First-principles data

formula  space group  functional  gap slope with pressure [meV/GPa]  computed gap slope with log volume [eV]  computed least direct gap slope with log volume [eV]  hydrostatic bulk modulus [GPa]
Mg₆SeS₅  C2/m  r2SCAN  26.4  -2.04  -2.50  77.0